Formula & Case & Theory & Remark & Result \\
\hline
SiClI* → SiCl* + I* on Si-terminated HfSi(210) (b < c < a) & - & harmonic transition-state theory on optB88-vdW//rev-vdW-DF2 & the same calculation in rev-vdW-DF2 missed its lab check on barriers & base-10 logarithm of the forward reaction rate constant in s⁻¹ at 200 °C 11.6; base-10 logarithm of the forward reaction rate constant in s⁻¹ at 300 °C 11.8; base-10 logarithm of the forward reaction rate constant in s⁻¹ at 400 °C 11.9; log10 k$_b$ (s⁻¹ per site, unit coverages) at 300 °C 10.4 \\
O loss from MoO$_2$Br$_2$* to give MoOBr$_2$* and O* on the Si-terminated (112) facet of tetragonal-phase MoSi$_2$ already carrying 5.6 I adatoms per nm² & 1.24 nm² cell & harmonic transition-state theory on rev-vdW-DF2 & this method missed its lab check on clean surfaces' barriers; the surface itself rearranges; the layer rearranges into a higher form than its reference, and a lower one may exist; the barrier may be too high, as the path starts above the reactants' lowest state; the search may have missed a lower arrangement of the layer; may be too fast, as any rise to the separated fragments isn't counted & base-10 logarithm of the forward reaction rate constant in s⁻¹ at 200 °C 0.0; base-10 logarithm of the forward reaction rate constant in s⁻¹ at 300 °C 2.3; base-10 logarithm of the forward reaction rate constant in s⁻¹ at 400 °C 3.9 \\
the reaction Ru(CH3)Cp(CO)2* → RuCp(CO)2* + CH3* on Ru(0001) precovered with 7.5 CO per nm² & 1.59 nm² cell & harmonic transition-state theory on optB88-vdW//rev-vdW-DF2 & the same calculation in rev-vdW-DF2 missed its lab check on clean surfaces' barriers; may be too fast, as any rise to the separated fragments isn't counted & base-10 logarithm of the forward reaction rate constant in s⁻¹ at 200 °C 8.7; base-10 logarithm of the forward reaction rate constant in s⁻¹ at 300 °C 9.4; base-10 logarithm of the forward reaction rate constant in s⁻¹ at 400 °C 10.0; log10 of the unblocked reaction probability per gas-surface encounter at 300 °C (no blocking by the layer) 0.0 \\
MoOCl$_3$* + Al* → MoOCl$_2$* + AlCl* on Mo(110) (14.3 Al/nm² precoverage) & 1.12 nm² cell & harmonic transition-state theory on r2SCAN+rVV10//rev-vdW-DF2 & the same calculation in rev-vdW-DF2 missed its lab check on clean surfaces' barriers; it may split as it lands; may be too fast, as any rise to the separated fragments isn't counted & log10 of the forward reaction rate per site in s⁻¹ at unit coverages and 200 °C 4.9; log10 of the forward reaction rate per site in s⁻¹ at unit coverages and 300 °C 6.4; log10 of the forward reaction rate per site in s⁻¹ at unit coverages and 400 °C 7.4 \\
the reaction Rh(cod)(Cp)* → Rh(cyclo[CCH2CH2CHCHCH2CH2CH])(Cp)* + H* on Rh(211) precovered with 7.9 NH per nm² & 1.78 nm² cell, cod: 1,5-cyclooctadiene & harmonic transition-state theory on r2SCAN+rVV10//rev-vdW-DF2 & the same calculation in rev-vdW-DF2 missed its lab check on clean surfaces' barriers; the slab's lower magnetic state isn't used; may be too fast, as any rise to the separated fragments isn't counted & base-10 logarithm of the forward reaction rate constant in s⁻¹ at 200 °C -0.2; base-10 logarithm of the forward reaction rate constant in s⁻¹ at 300 °C 2.0; base-10 logarithm of the forward reaction rate constant in s⁻¹ at 400 °C 3.6; log10 of the unblocked reaction probability per gas-surface encounter at 300 °C (no blocking by the layer) -5.1 \\
reaction cyclo[C(CH3)CH(Si)CHCHCH]* → (MeCp)* + Si* on Sc/Si-terminated ScSi(010) (axes c < a < b) & - & harmonic transition-state theory on optB88-vdW//rev-vdW-DF2 & the same calculation in rev-vdW-DF2 missed its lab check on barriers; no saddle, as the path falls straight to the products & base-10 logarithm of the forward reaction rate constant in s⁻¹ at 200 °C 11.4; base-10 logarithm of the forward reaction rate constant in s⁻¹ at 300 °C 11.6; base-10 logarithm of the forward reaction rate constant in s⁻¹ at 400 °C 11.7; log10 k$_b$ (s⁻¹ per site, unit coverages) at 300 °C -1.0 \\
the reaction SiH3Cl* → SiH3* + Cl* on Si-terminated Mo3Si(110) precovered with 7.4 Br per nm² & 1.35 nm² cell & harmonic transition-state theory on rev-vdW-DF2 & this method missed its lab check on clean surfaces' barriers; the layer rearranges into a higher form than its reference, and a lower one may exist & base-10 logarithm of the forward reaction rate constant in s⁻¹ at 200 °C -2.5; base-10 logarithm of the forward reaction rate constant in s⁻¹ at 300 °C -0.3; base-10 logarithm of the forward reaction rate constant in s⁻¹ at 400 °C 1.3; log10 of the unblocked reaction probability per gas-surface encounter at 300 °C (no blocking by the layer) -13.2 \\
cleavage of SiH$_2$I$_2$* into SiH$_2$I* and I* on the (100) face of Co/Si-terminated CoSi predosed with 3.2 Me-amd per square nanometre & 1.56 nm² cell, Me-amd: N,N'-dimethylacetamidinate & harmonic transition-state theory on optB88-vdW//rev-vdW-DF2 & the same calculation in rev-vdW-DF2 missed its lab check on clean surfaces' barriers; it may split as it lands; the layer has a lower arrangement that the search missed; the saddle has no imaginary mode on a rigid slab; the saddle is mainly another motion than the bond's breaking & base-10 logarithm of the forward reaction rate constant in s⁻¹ at 200 °C 6.9; base-10 logarithm of the forward reaction rate constant in s⁻¹ at 300 °C 7.8; base-10 logarithm of the forward reaction rate constant in s⁻¹ at 400 °C 8.4 \\
CH$_3$N(CH$_3$)CHCH$_2$* dissociation to N(CH$_3$)$_2$* and CH$_2$CH* on the mixed Ni/Si termination of NiSi(010) (b < a < c setting) & - & harmonic transition-state theory on RPBE//rev-vdW-DF2 & - & base-10 logarithm of the forward reaction rate constant in s⁻¹ at 200 °C 4.5; base-10 logarithm of the forward reaction rate constant in s⁻¹ at 300 °C 6.1; base-10 logarithm of the forward reaction rate constant in s⁻¹ at 400 °C 7.3; log10 k$_b$ (s⁻¹ per site, unit coverages) at 300 °C 2.0; log10 of the reactive sticking probability at 300 °C -7.6 \\
surface step CH$_3$NC(CH$_2$)N* → CH$_2$CN* + CH$_3$N* on aluminum/copper-terminated η2-CuAl(001), cell axes b < c < a & - & harmonic transition-state theory on rev-vdW-DF2 & this method missed its lab check on barriers; the barrier may be too low, as DFT didn't follow the whole path & base-10 logarithm of the forward reaction rate constant in s⁻¹ at 200 °C -1.7; base-10 logarithm of the forward reaction rate constant in s⁻¹ at 300 °C 1.1; base-10 logarithm of the forward reaction rate constant in s⁻¹ at 400 °C 3.0; log10 k$_b$ (s⁻¹ per site, unit coverages) at 300 °C 3.8 \\
Mo(NH$_2$)(PF$_3$)* dissociation to Mo(PF$_3$)* + NH$_2$* on β-Mo$_2$N(001) (Mo/N termination) & - & harmonic transition-state theory on rev-vdW-DF2 & this method missed its lab check on barriers; only an estimate, as no saddle converged & base-10 logarithm of the forward reaction rate constant in s⁻¹ at 200 °C 6.8; base-10 logarithm of the forward reaction rate constant in s⁻¹ at 300 °C 8.0; base-10 logarithm of the forward reaction rate constant in s⁻¹ at 400 °C 8.8 \\
dissociation of adsorbed CH$_3$CH(CH$_3$)OH into CH$_3$CH(CH$_2$)OH* and H* on Ir(111) bearing 1.9 hexafluoroacetylacetonate per nm² & 1.61 nm² cell, hfac: hexafluoroacetylacetonate & harmonic transition-state theory on optB88-vdW//rev-vdW-DF2 & the same calculation in rev-vdW-DF2 missed its lab check on clean surfaces' barriers; may be too fast, as any rise to the separated fragments isn't counted & base-10 logarithm of the forward reaction rate constant in s⁻¹ at 200 °C 6.0; base-10 logarithm of the forward reaction rate constant in s⁻¹ at 300 °C 7.2; base-10 logarithm of the forward reaction rate constant in s⁻¹ at 400 °C 8.0 \\
reaction TiCpCl3* → TiCpCl2* + Cl* on Al-terminated Al3Ti(110) precovered with 5.0 C2H5 per nm² & 1.4 nm² cell & harmonic transition-state theory on optB88-vdW//rev-vdW-DF2 & the same calculation in rev-vdW-DF2 missed its lab check on clean surfaces' barriers; the program warned about an electronic state; the layer rearranges into a higher form than its reference, and a lower one may exist; may be too fast, as any rise to the separated fragments isn't counted & base-10 logarithm of the forward reaction rate constant in s⁻¹ at 200 °C 6.4; base-10 logarithm of the forward reaction rate constant in s⁻¹ at 300 °C 7.6; base-10 logarithm of the forward reaction rate constant in s⁻¹ at 400 °C 8.4; log10 of the unblocked reaction probability per gas-surface encounter at 300 °C (no blocking by the layer) -4.5 \\
the reaction RuCp2* → Ru(cyclo[CCHCHCHCH])(Cp)* + H* on Al/Ru-terminated RuAl(110) & - & harmonic transition-state theory on optB88-vdW//rev-vdW-DF2 & the same calculation in rev-vdW-DF2 missed its lab check on barriers & base-10 logarithm of the forward reaction rate constant in s⁻¹ at 200 °C 10.8; base-10 logarithm of the forward reaction rate constant in s⁻¹ at 300 °C 11.2; base-10 logarithm of the forward reaction rate constant in s⁻¹ at 400 °C 11.5; log10 of the reactive sticking probability at 300 °C 0.0 \\
surface dissociation step CH$_3$CCHC(CH$_3$)O* + * → CH$_3$CCHCCH$_3$* + O* on Co/Si-terminated CoSi$_2$(110) & - & harmonic transition-state theory on RPBE//rev-vdW-DF2 & - & base-10 logarithm of the forward reaction rate constant in s⁻¹ at 200 °C 5.2; base-10 logarithm of the forward reaction rate constant in s⁻¹ at 300 °C 6.5; base-10 logarithm of the forward reaction rate constant in s⁻¹ at 400 °C 7.4; log10 k$_b$ (s⁻¹ per site, unit coverages) at 300 °C -6.8 \\
elementary step *AlH$_3$(N(CH$_3$)$_3$) → *AlH$_3$ + *N(CH$_3$)$_3$ on the (111) surface of platinum & - & harmonic transition-state theory on optB88-vdW//rev-vdW-DF2 & the same calculation in rev-vdW-DF2 missed its lab check on barriers; the path may rise further; it probably has a faster way to split; only an estimate, as no saddle converged; further bonds break past the saddle & base-10 logarithm of the forward reaction rate constant in s⁻¹ at 200 °C 8.7; base-10 logarithm of the forward reaction rate constant in s⁻¹ at 300 °C 9.3; base-10 logarithm of the forward reaction rate constant in s⁻¹ at 400 °C 9.8; log10 k$_b$ (s⁻¹ per site, unit coverages) at 300 °C -12.7; log10 of the reactive sticking probability at 300 °C -1.1 \\
the reaction CHOH* → CH* + OH* on Hf/N-terminated HfN(100) & - & harmonic transition-state theory on rev-vdW-DF2 & this method missed its lab check on barriers & base-10 logarithm of the forward reaction rate constant in s⁻¹ at 200 °C 8.8; base-10 logarithm of the forward reaction rate constant in s⁻¹ at 300 °C 9.4; base-10 logarithm of the forward reaction rate constant in s⁻¹ at 400 °C 9.8; log10 k$_b$ (s⁻¹ per site, unit coverages) at 300 °C -5.0 \\
reaction Al(N(CH3)2)3* → Al(N(CH3)2)2* + N(CH3)2* on Al/Sc-terminated Al3Sc(111) precovered with 10.3 Sc per nm² & 2.03 nm² cell & harmonic transition-state theory on RPBE//rev-vdW-DF2 & the surface itself rearranges; may be too fast, as any rise to the separated fragments isn't counted & base-10 logarithm of the forward reaction rate constant in s⁻¹ at 200 °C 12.1; base-10 logarithm of the forward reaction rate constant in s⁻¹ at 300 °C 12.2; base-10 logarithm of the forward reaction rate constant in s⁻¹ at 400 °C 12.3; log10 of the reactive sticking probability at 300 °C 0.0 \\
the reaction CO2* → CO* + O* on Al/Co-terminated CoAl(110) precovered with 6.6 CO per nm² & 0.91 nm² cell & harmonic transition-state theory on r2SCAN+rVV10//rev-vdW-DF2 & the same calculation in rev-vdW-DF2 missed its lab check on clean surfaces' barriers; the layer rearranges into a higher form than its reference, and a lower one may exist; the slab's lower magnetic state isn't used & base-10 logarithm of the forward reaction rate constant in s⁻¹ at 200 °C 10.8; base-10 logarithm of the forward reaction rate constant in s⁻¹ at 300 °C 11.3; base-10 logarithm of the forward reaction rate constant in s⁻¹ at 400 °C 11.6 \\
surface reaction SiHCl$_3$(ad) → SiCl$_3$(ad) + H(ad) on the Si termination of C54-TiSi$_2$(111) in the presence of 10.3 preadsorbed Cl atoms per nm² & 1.36 nm² cell & harmonic transition-state theory on r2SCAN+rVV10//rev-vdW-DF2 & the same calculation in rev-vdW-DF2 missed its lab check on clean surfaces' barriers; the surface itself rearranges; the layer rearranges into a lower form than its reference; the layer has a lower arrangement that the search missed; the barrier may be too high, as the path starts above the reactants' lowest state; counts from the reactant's rearranged layer; the top may be too high, as its layer is in a higher form than the reactant's; may include a further rebuilding of the surface; a lower path, on which other bonds change too, may exist; may be too fast, as any rise to the separated fragments isn't counted & base-10 logarithm of the forward reaction rate constant in s⁻¹ at 200 °C -7.2; base-10 logarithm of the forward reaction rate constant in s⁻¹ at 300 °C -3.6; base-10 logarithm of the forward reaction rate constant in s⁻¹ at 400 °C -1.2 \\
cyclo[CH(CH$_3$)CH$_2$N(CH$_3$)$_2$SiO]* ring-opening to SiOCH(CH$_2$N(CH$_3$)$_2$)(CH$_3$)* over Ni(111) & - & harmonic transition-state theory on r2SCAN+rVV10//rev-vdW-DF2 & the same calculation in rev-vdW-DF2 missed its lab check on barriers; the surface itself rearranges; further bonds break past the saddle & base-10 logarithm of the forward reaction rate constant in s⁻¹ at 200 °C -14.3; base-10 logarithm of the forward reaction rate constant in s⁻¹ at 300 °C -9.6; base-10 logarithm of the forward reaction rate constant in s⁻¹ at 400 °C -6.3; log10 k$_b$(300 °C) in s⁻¹, backward reaction -8.4 \\
reaction Al(C2H5)(MeCp)* → Al(MeCp)* + C2H5* on Al-terminated D023-ZrAl3(110) & - & harmonic transition-state theory on rev-vdW-DF2 & this method missed its lab check on barriers & base-10 logarithm of the forward reaction rate constant in s⁻¹ at 200 °C 11.7; base-10 logarithm of the forward reaction rate constant in s⁻¹ at 300 °C 11.9; base-10 logarithm of the forward reaction rate constant in s⁻¹ at 400 °C 12.0; log10 k$_b$ (s⁻¹ per site, unit coverages) at 300 °C 10.3 \\
reaction Ni(CO)4* → Ni(CO)3* + CO* on Ni-terminated δ-Ni2Si(100) (axes b < a < c) precovered with 13.4 Si per nm² & 1.05 nm² cell & harmonic transition-state theory on rev-vdW-DF2 & this method missed its lab check on clean surfaces' barriers; the surface itself rearranges; may be too fast, as any rise to the separated fragments isn't counted & base-10 logarithm of the forward reaction rate constant in s⁻¹ at 200 °C 7.7; base-10 logarithm of the forward reaction rate constant in s⁻¹ at 300 °C 8.6; base-10 logarithm of the forward reaction rate constant in s⁻¹ at 400 °C 9.2 \\
reaction Ni(Me-amd)* → Ni* + Me-amd* on Si-terminated NiSi2(111) precovered with 15.6 Ni per nm² & 1.15 nm² cell, Me-amd: N,N'-dimethylacetamidinate & harmonic transition-state theory on optB88-vdW//rev-vdW-DF2 & the same calculation in rev-vdW-DF2 missed its lab check on clean surfaces' barriers; the saddle has no imaginary mode on a rigid slab & base-10 logarithm of the forward reaction rate constant in s⁻¹ at 200 °C 7.4; base-10 logarithm of the forward reaction rate constant in s⁻¹ at 300 °C 8.2; base-10 logarithm of the forward reaction rate constant in s⁻¹ at 400 °C 8.9; log10 k$_b$ (s⁻¹ per site, unit coverages) at 300 °C 9.7 \\